crystal  case  functional  remark  result
gaseous SiEtCl2  name: dichloro(ethyl)silicon  B2GP-PLYP-D3(BJ)//ωB97X-D3(BJ)  -  electron affinity (adiabatic) 2.12 eV
gaseous CHFCFCF2  -  ωB97M-V//ωB97X-D3(BJ)  not checked against measurements  electron affinity (adiabatic) 1.38 eV
gaseous Cu(iPr-amd)  name: (N,N'-diisopropylacetamidinato)copper  ωB97M-V//ωB97X-D3(BJ)  not checked against measurements  adiabatic EA with rearrangement of the anion 0.80 eV
gaseous [LiCl]2  name: lithium chloride dimer  ωB97M-V//ωB97X-D3(BJ)  not checked against measurements; the ion is at best metastable  adiabatic EA with rearrangement of the anion -0.01 eV; E(neutral) − E(anion) at the rearranged anion geometry 1.24 eV
gaseous Ta(NEt2)2  name: bis(diethylamido)tantalum  B2GP-PLYP-D3(BJ)//ωB97X-D3(BJ)  not checked against measurements; a ground state's spin is unsure; spin-contaminated  electron affinity (adiabatic) -0.11 eV; vertical photodetachment energy of the anion 0.13 eV
gaseous CH3C(O)CHC(CH3)N  -  ωB97M-V//ωB97X-D3(BJ)  not checked against measurements  electron affinity (adiabatic) 2.22 eV
gaseous MoO2Cl(NH2)  name: amidochlorodioxomolybdenum  PBE0-D3(BJ)//ωB97X-D3(BJ)  not checked against measurements; a structure keeps a stray imaginary mode  electron affinity (adiabatic) 1.81 eV; vertical photodetachment energy of the anion 2.74 eV
gaseous NbH  name: niobium monohydride  B2GP-PLYP-D3(BJ)//ωB97X-D3(BJ)  not checked against measurements; a ground state's spin is unsure; spin-contaminated  electron affinity (adiabatic) 0.62 eV; vertical photodetachment energy of the anion 0.62 eV
gaseous BH(NEtMe)  name: (ethylmethylamido)hydridoboron  CCSD(T)//ωB97X-D3(BJ)  not checked against measurements; the ion is at best metastable  electron affinity (adiabatic) -0.02 eV; vertical photodetachment energy of the anion 0.20 eV
gaseous TaH2Cl  name: chlorodihydridotantalum  CCSD(T)//ωB97X-D3(BJ)  not checked against measurements; a ground state's spin is unsure  electron affinity (adiabatic) 1.04 eV; vertical photodetachment energy of the anion 1.29 eV
gaseous BMe2(OAc)  name: (acetato)dimethylborane  CCSD(T)//ωB97X-D3(BJ)  not checked against measurements; the ion is at best metastable; a dipole-bound anion wouldn't show in this basis  electron affinity (adiabatic) -0.30 eV
gaseous GaMe2Et  name: ethyldimethylgallium  PBE0-D3(BJ)//ωB97X-D3(BJ)  not checked against measurements; the ion is at best metastable  electron affinity (adiabatic) -0.11 eV; vertical photodetachment energy of the anion 0.67 eV